First-principles data

Crystal & Symmetry & Case & Theory & Remark & Result \\
\hline
Fr2 H2 Pt1(1 0 0) slab & I4/mmm, No. 139 & 4.4 Å thin film & MS-PBEl & - & calculated minimum direct energy gap 1.526 eV \\
Ge1 In1 La2(0 1 0) slab & Amm2, No. 38 & 9.2 Å thin film & HSEsol & - & vacuum work function 3.1 eV \\
Cd1 Ge1 K2 Se4(0 0 1) slab & I-42m, No. 121 & 10.2 Å thin film & DFT (r2SCAN) & - & ionization potential 5.5 eV \\
Al2 Ga3 P5 & Imm2, No. 44 & - & hybrid DFT (HSE06) & - & atomic volume 20 Å3/atom \\
Co2 Ge1 Li1 & P4/mmm, No. 123 & - & hybrid DFT (HSE06) & - & calculated band gap E_g 0.0 eV \\
Ba3 Ca2 Sr5 Zn2 & Imm2, No. 44 & - & MS-B86bl & doubtful: it includes the strain energy of another functional's geometry & mixing enthalpy with respect to P4/mmm Ba4CaZn and P4/mmm Sr4CaZn -4.347 meV/atom \\
La2 Mo1 O6 & I41/acd, No. 142 & Cu_Mo defect, 1/4 substitution & DFT (r2SCAN) & - & unit-cell parameter a 5.817 Å; lattice parameter c 31.87 Å; average distance from the dopant site to its 4 nearest neighbors 1.830 Å; ΔV_atom/V_atom -0.197 % \\
Ge3 Si4 Sn7 & Cm, No. 8 & Al_Sn defect (site 3 of 7), 1/21 substitution & DFT (r2SCAN) & - & density of states within about 0.4 eV of the Fermi energy 0.114 states/eV per atom \\
Y2Sc2CSb2 & I4/mmm & - & PET-MAD-S 1.6 (machine-learned potential) & - & G_VRH 42.39 GPa; VRH-averaged elastic modulus E 106.5 GPa; elastic stiffness constant C11 150.3 GPa; elastic stiffness constant C12 34.23 GPa; elastic stiffness constant C13 31.59 GPa; elastic stiffness constant C33 159.7 GPa \\
Ag4Hg2Sn2Se3STe4 & Cm & - & PET-OMAD-S (machine-learned potential) & - & transverse elastic wave velocity in the polycrystal 1.387 km s⁻¹; Debye temperature from elastic wave velocities 150.6 K \\
Ge4 Mo1 Nb1 & C2/m, No. 12 & - & DFT (r2SCAN) & - & unit-cell parameter a 8.998 Å; b-axis lattice constant 3.346 Å; lattice parameter c 6.715 Å; D_calc 8.483 g/cm³; nearest-neighbor distance averaged over all atoms 2.718 Å; lattice angle β of the conventional cell 111.8 ° \\
Ni1 Rh5 & - & film with its surfaces parallel to the (110) planes, slab thickness ca. 8 Å, Miller indices {100} referred to the underlying cubic lattice & optB88-vdW & - & density of states within about 0.2 eV of the Fermi energy 2.070 states/eV per atom \\
Al1 Au3 Mn2 & P4mm, No. 99 & Ag_Au defect (next to 4 Al, 1 Au and 5 Mn), 1/12 substitution & DFT-PBEsol & - & ΔE_sub 0.7 eV \\
Fe3 Ru1 Zn12 & Amm2, No. 38 & - & DFT (r2SCAN) & not the ground state & magnetization M 0.4 μ_B/atom \\
As6 Ga5 In3 P2 & C2, No. 5 & neutral Vac_Ga defect (site 1 of 4), 32-atom cell, chemical potentials of the pure elements & DFT-PBEsol & - & formation energy 3.4 eV \\
In1 Ni6 Sn1 & P4/mmm, No. 123 & neutral Vac_Ni defect (next to 8 Ni and 4 Sn), supercell of 32 atoms & DFT-PBEsol & - & density of states within about 0.4 eV of the Fermi energy 1.121 states/eV per atom; spin polarization ratio near the Fermi energy -10.81 %; maximum local spin moment 0.137 μB \\